DFT results

When orthorhombic CaNiGa4 intermetallic (Pmma) is calculated with PBEsol, the density of states within about 0.4 eV of the Fermi level is 0.331 states/eV per atom, the shear modulus (Hill average) is 40.17 GPa, the Young's modulus (Hill average) is 101.8 GPa, the Poisson's ratio (Hill average) is 0.267, the longitudinal speed of sound in a polycrystal is 4.521 km/s and the transverse speed of sound in a polycrystal is 2.550 km/s.
When monoclinic MgZr3Sc3Sn intermetallic (Pm) is calculated with LDA, the volume is 21.2 Å³/atom.
When a 2D sheet of titanium molybdenum selenide (TiMoSe4) is calculated with v2-sregTM, the density of states within about 0.4 eV of the Fermi level is 0.591 states/eV per atom.
When a Br-on-Te substitution (12-fold site) in keithconnite (Pd20Te7) (1/14 substitution) is calculated with AM05, the density of states within about 0.4 eV of the Fermi level is 0.464 states/eV per atom.
We ran r²SCAN+SOC on a neutral Au vacancy (next to 2 Au, 8 Pd and 2 Sc) in Sc2Pd5Au5 (C2/m) (36-atom cell, from the pure elements) (remark: doubtful: it includes the strain energy of another functional's geometry) and found that its formation energy is 1.69 eV.
When monoclinic Cl2Se2Zr (C2/m) is calculated with r²SCAN+D3(BJ), the electron effective mass is 0.47 m_e.
When MgMn2Cl6 (C2/m) is calculated with HISS (remark: not the ground state; doubtful), the electron effective mass is 1.13 m_e.
When a neutral Cu-on-Ag antisite in Ag2CuVTe4 (P-42m) (32-atom cell) is calculated with HSE06, the calculated widest gap near the Fermi level is 1.229 eV and the calculated gap between filled and empty levels is 1.229 eV.
We ran r2SCAN on a neutral La-site vacancy in tetragonal CaLaRh2 intermetallic (P4/mmm) (32-atom supercell) and found that its density of states within about 0.4 eV of the Fermi level is 0.494 states/eV per atom.
When a (11-20) slab of hexagonal HfCu2 intermetallic (P6/mmm) (6.3 Å thick) is calculated with HSE03 (remark: doubtful: it includes the strain energy of another functional's geometry), the surface energy is 1.95 J/m2.
When the (11-20) surface of GeHfO3 (R3m) (11.5 Å film) is calculated with r²SCAN+D3(BJ), the electron affinity is 2.66 eV.
We ran SevenNet-l3i5 (machine-learned potential) on a neutral Au-site vacancy in monoclinic rubidium potassium gold antimonide (RbK3Au2Sb2) (Pm) (32 atoms per supercell, pure elements as reference) and found that its formation energy is 1.00 eV.
When tetragonal Ag2CuS4Si (I-4) is calculated with MS-PBEl, the density of states within about 0.4 eV of the Fermi level is 0.548 states/eV per atom.
When a (110)-oriented rock-salt NpTe surface (10.8 Å thick) is calculated with r2SCAN (remark: doubtful: it includes the strain energy of another functional's geometry), the surface energy is 0.38 J/m2.
We ran HSE06 on rhombohedral Cs4SSe (R-3m) and found that its calculated widest gap near the Fermi level is 2.739 eV and its calculated gap between filled and empty levels is 2.739 eV.
When ScCuZrSe4 (Imma) is calculated with HSE06, the calculated widest gap near the Fermi level is 0.540 eV and the calculated gap between filled and empty levels is 0.540 eV.
We ran mBEEF on a (001) slab of orthorhombic calcium niobium oxide (CaNbO3) (Pnma) (10.9 Å thick) and found that its density of states within about 0.2 eV of the Fermi level is 0.350 states/eV per atom.
We ran HSE06 on a (010)-oriented monoclinic Cs2HPbSb surface (P21/m) (7.0 Å thick) and found that its ionization potential is 3.31 eV.
When a (110)-oriented Heusler Co2GaMn surface (Fm-3m) (4.0 Å thick) is calculated with PBEsol, the surface energy is 2.41 J/m2.
When a neutral Sc antisite on the In site (site 3 of 3) in orthorhombic Sc3In5 intermetallic (Cmmm) (32-atom supercell) is calculated with rev-vdW-DF2, the density of states within about 0.4 eV of the Fermi level is 0.718 states/eV per atom.
We ran r²SCAN+rVV10 on monoclinic La6P2Se3Si (C2/m) and found that its density of states within about 0.4 eV of the Fermi level is 0.336 states/eV per atom.
We ran PBEsol on a Hf-on-Nb substitution in triclinic Ti3Nb2Ru5 intermetallic (P-1) (1/6 substitution) and found that its density of states within about 0.4 eV of the Fermi level is 0.622 states/eV per atom.
We ran TASK on the (110) surface of SnSiGe2 (Imm2) (11.8 Å film, hydrogen-capped) and found that its calculated band gap is 1.54 eV.
When orthorhombic Ta3Ir5 intermetallic (Pbam) is calculated with HSE06, the density of states within about 0.4 eV of the Fermi level is 0.507 states/eV per atom.